Simulation summary

HSE06 on r2SCAN+rVV10 geometries run on polar orthorhombic (Pca21) Hf0.5Zr0.5O2 with Ga on 6.25% of the cation sites and Ta on 6.25% of the cation sites, stress-free, one quasi-random Hf14Zr14Ga2Ta2O64 cell, uniform polarization reversal through the tetragonal structure finished: calculated energy gap (at the transition state) = 5.38 eV
r2SCAN+rVV10 run on ZrO2, tetragonal, S.G. P42/nmc, 25% of cation sites occupied by Ce, stress-free, one quasi-random Zr24Ce8O64 cell (remark: not checked against measurements) finished: calculated energy gap (counting any defect levels) = 2.47 eV
r2SCAN+rVV10 run on ZrO2 in the tetragonal P42/nmc phase with 6.25% calcium and 6.25% tungsten substitution on the cation sublattice, stress-free, one quasi-random Zr28Ca2W2O64 cell (remark: not checked against measurements) finished: calculated energy gap (counting any defect levels) = 3.21 eV
r2SCAN+rVV10 run on P21/c Hf0.5Zr0.5O2 with 6.25% of the cations replaced by Ti, clamped to the polar phase's (001) plane at -3% biaxial strain, in its own lowest orientation, one quasi-random Hf15Zr15Ti2O64 cell (remark: not checked against measurements) finished: calculated energy gap (counting any defect levels) = 3.56 eV
r2SCAN+rVV10 run on wurtzite Al0.67Sc0.33N with Y on 4.17% of the cation sites, stress-free, one quasi-random Al30Sc16Y2N48 cell (remark: the same calculation in HSE06 missed its lab check) finished: calculated energy gap (counting any defect levels) = 3.65 eV
HSE06 hybrid DFT run on boron-doped ZrO2, monoclinic P21/c polymorph, 12.5% cation-site substitution, 3.12% of O sites vacant as compensation, stress-free, one quasi-random Zr28B4O62 cell (remark: not checked against measurements) finished: calculated energy gap (counting any defect levels) = 5.38 eV
DFT (PBEsol) run on magnesium-doped ZnO, hexagonal BN-like polymorph with planarity enforced, 66.7% cation-site doping, stress-free, one quasi-random Mg32Zn16O48 cell (remark: the same calculation in HSE06 missed its lab check) finished: calculated energy gap (counting any defect levels) = 1.91 eV
r2SCAN+rVV10 run on monolayer GeS (SnS type), at +4% biaxial strain, relaxed from a polar start (remark: not checked against measurements) finished: calculated energy gap = 2.19 eV
HSE06 on r2SCAN+rVV10 geometries run on wurtzite AlN with compensating vacancies on 4.17% of the cation sites and compensating vacancies on 4.17% of the N sites, stress-free, Al46N46 cell, uniform polarization reversal through the layered hexagonal structure finished: calculated energy gap (at the transition state) = 2.67 eV
r2SCAN meta-GGA run on antipolar orthorhombic (Pbca) HfO2 with B on 12.5% of the cation sites and compensating vacancies on 3.12% of the O sites, stress-free, one quasi-random Hf28B4O62 cell (remark: not checked against measurements) finished: calculated energy gap (counting any defect levels) = 4.44 eV
HSE06 on r2SCAN+rVV10 geometries run on HfO2 (polar orthorhombic Pca2₁) doped with Be on 9.38% of the cation sublattice and charge-balanced by vacancies on 4.69% of O sites, stress-free, one quasi-random Hf29Be3O61 cell (remark: not checked against measurements; the polar phase is strongly distorted; a more distorted form of the stress-free polar phase is lower) finished: calculated energy gap (counting any defect levels) = 5.73 eV
HSE06 on r2SCAN+rVV10 geometries run on tetragonal (P42/nmc) Hf0.5Zr0.5O2 with Ga on 12.5% of the cation sites and compensating vacancies on 3.12% of the O sites, clamped to the polar phase's (111) plane at -2% biaxial strain, in its own lowest orientation, one quasi-random Hf14Zr14Ga4O62 cell (remark: not checked against measurements; the tetragonal cell is distorted, and is tetragonal only on average) finished: calculated energy gap (counting any defect levels) = 5.47 eV
HSE06 hybrid DFT run on lutetium-doped wurtzite Al0.83Sc0.17N (2.08% of cation sites), stress-free, one quasi-random Al39Sc8LuN48 cell (remark: this method missed its lab check) finished: calculated energy gap (counting any defect levels) = 5.12 eV
HSE06 on r2SCAN+rVV10 geometries run on ZrO2, tetragonal, S.G. P42/nmc, 12.5% of cation sites occupied by Sn, stress-free, one quasi-random Zr28Sn4O64 cell (remark: not checked against measurements) finished: calculated energy gap (counting any defect levels) = 5.49 eV
HSE06 on r2SCAN+rVV10 geometries run on Mg/Ta co-substituted wurtzite GaN with cation-site fractions of 25% Mg and 12.5% Ta, stress-free, one quasi-random Ga30Mg12Ta6N48 cell, uniform polarization reversal through the layered hexagonal structure finished: calculated energy gap (at the transition state) = 2.34 eV
DFT (PBEsol) run on zinc blende GaN with Ca on 8.33% of the cation sites and Hf on 8.33% of the cation sites, stress-free, one quasi-random Ga40Ca4Hf4N48 cell (remark: the same calculation in HSE06 missed its lab check) finished: calculated energy gap (counting any defect levels) = 1.33 eV
HSE06 on r2SCAN+rVV10 geometries run on Zn/Hf co-substituted wurtzite AlN with cation-site fractions of 4.17% Zn and 4.17% Hf, stress-free, one quasi-random Al44Zn2Hf2N48 cell, uniform polarization reversal through the layered hexagonal structure finished: calculated energy gap (at the transition state) = 4.27 eV
HSE06 hybrid DFT run on wurtzite GaN with Ca on 6.25% of the cation sites and compensating vacancies on 2.08% of the N sites, stress-free, one quasi-random Ga45Ca3N47 cell (remark: this method missed its lab check) finished: calculated energy gap (counting any defect levels) = 2.11 eV
DFT (PBEsol) run on zinc blende GaN with Zn on 8.33% of the cation sites and Nb on 4.17% of the cation sites, stress-free, one quasi-random Ga42Zn4Nb2N48 cell (remark: the same calculation in HSE06 missed its lab check) finished: calculated energy gap (counting any defect levels) = 0.94 eV
HSE06 hybrid DFT run on ZrO2 (polar orthorhombic Pca2₁) doped with Bi on 6.25% of the cation sublattice and charge-balanced by vacancies on 1.56% of O sites, stress-free, one quasi-random Zr30Bi2O63 cell (remark: not checked against measurements) finished: calculated energy gap (counting any defect levels) = 3.77 eV
HSE06 on r2SCAN+rVV10 geometries run on P42/nmc-phase Hf0.5Zr0.5O2 whose cation sites are 6.25% Y and whose O sites are 1.56% vacant, the vacancies compensating the dopant, clamped to the polar phase's (111) plane at +3% biaxial strain, in its own lowest orientation, one quasi-random Hf15Zr15Y2O63 cell (remark: not checked against measurements; the tetragonal cell is distorted, and is tetragonal only on average) finished: calculated energy gap (counting any defect levels) = 5.60 eV
HSE06 on r2SCAN+rVV10 geometries run on a parallel bilayer of InSe in AbbA BccB stacking, at +4% biaxial strain, sites lettered from the bottom, anions in capitals (remark: not checked against measurements) finished: calculated energy gap = 1.14 eV
HSE06 on r2SCAN+rVV10 geometries run on In-Ta co-doped m-Hf0.5Zr0.5O2 (P21/c), 3.12 cat% In and 3.12 cat% Ta, stress-free, one quasi-random Hf15Zr15InTaO64 cell (remark: not checked against measurements) finished: calculated energy gap (counting any defect levels) = 5.21 eV
HSE06 on r2SCAN+rVV10 geometries run on Ca/Nb co-substituted wurtzite GaN with cation-site fractions of 4.17% Ca and 2.08% Nb, stress-free, one quasi-random Ga45Ca2NbN48 cell (remark: this method missed its lab check) finished: calculated energy gap (counting any defect levels) = 3.11 eV
HSE06 on r2SCAN+rVV10 geometries run on wurtzite-phase ZnO with an uncompensated oxygen vacancy concentration of 6.25% of O sites, stress-free, Zn48O45 cell, lowest unconstrained path found for polarization reversal in 48 formula units finished: calculated energy gap (at the transition state) = 3.00 eV
HSE06 on r2SCAN+rVV10 geometries run on layered hexagonal (held flat) Al0.67Sc0.33N with Y on 12.5% of the cation sites, stress-free, one quasi-random Al26Sc16Y6N48 cell (remark: this method missed its lab check) finished: calculated energy gap (counting any defect levels) = 2.25 eV
HSE06 on r2SCAN+rVV10 geometries run on polar orthorhombic (Pca21) ZrO2 with Y on 6.25% of the cation sites and compensating vacancies on 1.56% of the O sites, (001) film at 0% biaxial strain, one quasi-random Zr30Y2O63 cell, uniform polarization reversal with oxygen crossing the cation planes, through Pbcm finished: calculated energy gap (at the transition state) = 4.67 eV
DD-PBE0 on r2SCAN+rVV10 geometries run on Ba4Hf3O10 (I4/mmm) finished: calculated energy gap = 5.64 eV
HSE06 on r2SCAN+rVV10 geometries run on antipolar orthorhombic (Pbca) HfO2 doped with 12.5 cat.% La, charge-compensated by oxygen vacancies on 3.12% of the O sites, stress-free, one quasi-random Hf28La4O62 cell (remark: not checked against measurements) finished: calculated energy gap (counting any defect levels) = 5.48 eV
r2SCAN+rVV10 run on P42/nmc HfO2 containing 6.25 cation% Mo and compensating cation vacancies on 3.12% of the cation sites, stress-free, one quasi-random Hf29Mo2O64 cell (remark: not checked against measurements; the tetragonal cell is distorted, and is tetragonal only on average) finished: calculated energy gap (counting any defect levels) = 2.37 eV
HSE06 on r2SCAN+rVV10 geometries run on charge-compensated Gd/Ge co-doped polar orthorhombic ZrO2 (Pca2_1) with Gd on 12.5% and Ge on 6.25% of cation sites and vacancies on 3.12% of O sites, stress-free, one quasi-random Zr26Gd4Ge2O62 cell (remark: not checked against measurements; the polar phase is strongly distorted; 4f levels left out) finished: calculated energy gap (counting any defect levels) = 5.35 eV
HSE06 on r2SCAN+rVV10 geometries run on zinc blende Al0.83Sc0.17N with Y on 4.17% of the cation sites, stress-free, one quasi-random Al38Sc8Y2N48 cell (remark: this method missed its lab check) finished: calculated energy gap (counting any defect levels) = 3.98 eV